Formula	Case	Method	Remark	Decadic logarithm of the rate of passage over the barrier (s⁻¹ per empty site) starting from gas at 1 Torr and 100 °C	Decadic logarithm of the rate of passage over the barrier (s⁻¹ per empty site) starting from gas at 1 Torr and 200 °C	Decadic logarithm of the rate of passage over the barrier (s⁻¹ per empty site) starting from gas at 1 Torr and 300 °C	Decadic logarithm of the rate of passage over the barrier (s⁻¹ per empty site) starting from gas at 1 Torr and 400 °C
α-cristobalite SiO2(101) at a hydroxyl coverage of 4.9 nm⁻² (one OH per silanol Si)	reaction Ga-O-H* + ZnEt2 → Ga-O-ZnEt* + C2H6 (next cycle's ligand exchange; following O-H* + GaMe3 → O-GaMe2* + CH4 and then O-GaMe2* + H2O → O-GaMe(OH)* + CH4 and then O-GaMe(OH)* + H2O → O-Ga(OH)2* + CH4; the grafted Ga is bonded to one O and one OH of the surface), 1.63 nm² supercell	transition-state theory on RPBE//r2SCAN+rVV10	r2SCAN+rVV10 missed its lab check on barriers; the starting surface has a lower form	-16.2	-12.7	-10.4	-8.7